Calculated properties

Within r2SCAN meta-GGA, monoclinic K2Ca2IrO6 in C2/m, no. 12 is found to have a site-averaged Ir spin moment (incl. induced contributions) of 3 μ_B.
Nb2PtSe4S2 in C2/m was studied in r²SCAN+rVV10, where its real part ε1 of the complex permittivity for 633 nm light equals 12 and its ε2 at 633 nm equals 6.9.
orthorhombic LaCu3Ga2 in Cmmm, no. 65 was studied in r2SCAN meta-GGA, where its real part ε1 of the complex permittivity for 633 nm light equals -8.5 and its ε2 at 633 nm equals 21.
Al9Si2O16(BO3) in Cm was studied in r2SCAN meta-GGA, where its energy separation between the two highest valence bands equals 0.24 eV.
cubic Cs3Cu20Te13 in Fm-3, no. 202 was studied in r2SCAN meta-GGA, where its enthalpy of formation equals -0.3 eV/atom.
Within r2SCAN meta-GGA, YAu2Sn2 in P21/m is found to have an Y-site Vzz of 4.48 ×10²¹ V/m² and an yttrium electric field gradient (EFG) asymmetry parameter of 0.52.
triclinic K2GeO2 in P-1, no. 2 was studied in r²SCAN+SOC, where its valence-band spin-splitting energy equals 0.00 meV, its linear-in-k valence-band spin-splitting parameter equals 0.00 eV Å, its SOC-induced conduction-band spin splitting equals 0.00 meV and its conduction-band spin-splitting constant α equals 0.00 eV Å.
Within r2SCAN meta-GGA, hexagonal CaYPt4In2 in P-6m2, no. 187 is found to have an enthalpy of formation of -0.9 eV/atom.
triclinic Na7U5Si4O24 in P-1, no. 2 was studied in r²SCAN+U shifted to the HSE06 gap, where its refractive index at 589 nm nearly normal to the bc plane equals 1.77, its RI at 589 nm (along b) equals 1.79 and its refractive index n for 589 nm light polarised almost normal to the a–b plane equals 1.91.
triclinic Ti4TaNb2 in P-1, no. 2 was studied in r2SCAN meta-GGA, where its interband imaginary permittivity ε″ at 3 eV equals 17 and its interband imaginary permittivity ε″ at 5 eV equals 11.
Within r2SCAN meta-GGA, tetragonal Hf5MnRu4 in P4/mmm, no. 123 is found to have a mean atoms-in-molecules (AIM) charge on Hf of 1.48 e, a mean atoms-in-molecules (AIM) charge on Mn of -1.12 e and a mean atoms-in-molecules (AIM) charge on Ru of -1.57 e.
triclinic W2Al3Ge in P1, no. 1 was studied in r2SCAN meta-GGA, where its elastic stiffness constant C44 equals 75.7 GPa, its elastic stiffness constant C55 equals 55.3 GPa, its elastic stiffness constant C66 equals 131 GPa, its elastic stiffness constant C14 equals -1.8 GPa, its elastic stiffness constant C15 equals 7.4 GPa and its elastic stiffness constant C16 equals 1.7 GPa.
orthorhombic RbFeS2 in Immm, no. 71 was studied in r²SCAN+rVV10 shifted to the HSE06 gap, where its refractive index along the a axis at 589 nm equals 2.70, its RI at 589 nm (along b) equals 2.46 and its c-axis refractive index at 589 nm equals 2.30.
Within r²SCAN+rVV10, triclinic C4H3BrO4 in P-1, no. 2 is found to have an energy above the convex hull of 200 meV atom⁻¹, a cohesive energy of 4.89 eV/atom and a mass per unit volume of 2.36 g/cc.
monoclinic K2Ru(NO)(NO2)2Cl3 in P21/m, no. 11 was studied in HSE06 hybrid DFT, where its computed band gap Eg equals 3.5 eV.
Within r2SCAN meta-GGA, rhombohedral CoPt2Al4 in R-3m, no. 166 is found to have a density of states at the Fermi level with spin-orbit coupling of 0.19 per eV per atom and an E_coh with spin-orbit coupling of 5.10 eV/atom.
Within r2SCAN meta-GGA, PdRhGeO6 in P42nm is found to have an electron effective mass for density of states calculations of 8.0 m_e, an effective DOS Nc (T = 300 K) of 5.7e+20 cm⁻³, an energy difference from the first conduction band to the next with the same spin of 0.00 eV, an exchange splitting between the conduction band minima of the two spin channels of 0.22 eV, a mh* of 2.1 m_e and a mdh* of 4.1 m_e.
L12 Pd3Au was studied in r2SCAN meta-GGA, where its magnetic moment per atom equals 0.2 μ_B/atom.
monoclinic Y2RhSn2 in C2/m, no. 12 was studied in r2SCAN meta-GGA, where its plasma energy equals 2.81 eV, its root mean square (RMS) electron velocity on the Fermi surface equals 3.89 ×10⁵ m/s, its resistivity–mean free path product (ρλ) equals 26.4 ×10⁻¹⁶ Ω m², its lowest Drude plasma frequency equals 2.23 eV, its largest principal plasma frequency equals 3.43 eV and its product of resistivity and electron mean free path along the most favourable axis equals 20.0 ×10⁻¹⁶ Ω m².
rhombohedral Am6ReO12 in R-3, no. 148 was studied in r2SCAN meta-GGA, where its ρλ product along the least favorable axis equals 133 ×10⁻¹⁶ Ω m² and its current spin polarization equals 100 %.
Within r2SCAN meta-GGA, orthorhombic Ag7Al3 in Pmm2, no. 25 is found to have a computed band gap Eg of 0.0 eV.
Within r2SCAN meta-GGA, tetragonal LaPtGe in I41md, no. 109 is found to have a magnitude of the Ge quadrupole coupling constant of 13.3 MHz and a position of the highest-frequency peak in the germanium NQR spectrum of 2.21 MHz.
La8ZnBi5 in I-4 was studied in r²SCAN+rVV10 (remark: metallic, and in good metals electrons carry most of the heat), where its B/G equals 1.99, its longitudinal sound velocity vL equals 3.10 km/s, its vt equals 1.70 km/s, its average acoustic velocity equals 1.89 km/s, its Debye temperature equals 175 K and its amorphous limit of the lattice thermal conductivity equals 0.35 W/(m K).
rhombohedral Cs4CdNi3F12 in R-3m, no. 166 was studied in r²SCAN+U, where its number of electrons in occupied 2p states per F atom equals 5.8 and its occupied F 2p band centre relative to the VBM equals -2.35 eV.
Within r2SCAN meta-GGA, tetragonal Mn2Ni9Zn in P4/mmm, no. 123 is found to have a Mn-site Vzz of -0.13 ×10²¹ V/m², a manganese electric field gradient (EFG) asymmetry parameter of 0.00, a magnitude of the Mn quadrupole coupling constant of 1.01 MHz, a position of the highest-frequency peak in the manganese NQR spectrum of 0.302 MHz, a Zn-site Vzz of 0.25 ×10²¹ V/m² and a zinc electric field gradient (EFG) asymmetry parameter of 0.00.
Within r2SCAN meta-GGA, orthorhombic KLi2BO3 in Pnma, no. 62 is found to have an energy separation between the two highest valence bands of 0.00 eV.
Within r²SCAN+SOC, rhombohedral RbAcSeS in R3m, no. 160 is found to have a valence-band spin-splitting energy of 0.00 meV and a SOC-induced conduction-band spin splitting of 0.00 meV.
Within r2SCAN meta-GGA, tetragonal RuIrGa2 in P4/mmm, no. 123 is found to have an enthalpy of formation of -0.4 eV/atom.
Within r2SCAN meta-GGA, HfNbMo in I4mm is found to have an enthalpy of formation of -0.1 eV/atom.
AgAuSn2 in R3m was studied in r2SCAN meta-GGA, where its number of electrons in occupied 5p states per Sn atom equals 2.7 and its DOS-weighted average of E − EF over occupied Sn 5p states equals -3.27 eV.
AuGa2Se4 in P-42m was studied in r²SCAN+rVV10, where its interband imaginary permittivity ε″ at 0.5 eV equals 7.2, its interband imaginary permittivity ε″ at 0.75 eV equals 3.4, its interband imaginary permittivity ε″ at 1 eV equals 2.2, its interband imaginary permittivity ε″ at 1.25 eV equals 2.4, its interband imaginary permittivity ε″ at 1.5 eV equals 1.6 and its interband imaginary permittivity ε″ at 2 eV equals 2.5.
Within r²SCAN+rVV10, rhombohedral LaYSb2 in R-3m, no. 166 is found to have a dNN(Y–Sb) of 3.12 Å and a dNN(La–Sb) of 3.24 Å.